DFT results

We ran r²SCAN+rVV10 on a monolayer of SnSe isostructural with SnS (biaxial strain ε = -4%, zero polar displacement, lattice fixed to that of the polar phase) (remark: not checked against measurements) and found that its energy difference ΔE relative to the polar phase is 21.20 meV per 4-atom cell. We ran r²SCAN+rVV10 on a monolayer of GeSe isostructural with SnS (biaxial strain ε = +4%, zero polar displacement, lattice fixed to that of the polar phase) (remark: not checked against measurements) and found that its energy difference ΔE relative to the polar phase is 742.88 meV per 4-atom cell. We ran HSE06 on r²SCAN+rVV10 geometries on ML SnS (SnS structure) (at +2% strain along the armchair axis with the other axis held, in a form with no polar shift, on the polar form's lattice) (remark: not checked against measurements) and found that its energy difference ΔE relative to the polar phase is 168.79 meV per 4-atom cell. We ran DFT (r2SCAN) on a monolayer of SnTe isostructural with SnS (at +4% strain along the zigzag axis with the other axis held, in a form with the polar displacement turned along the zigzag axis, on the polar form's lattice) (remark: not checked against measurements) and found that its energy difference ΔE relative to the polar phase is 1.11 meV per 4-atom cell.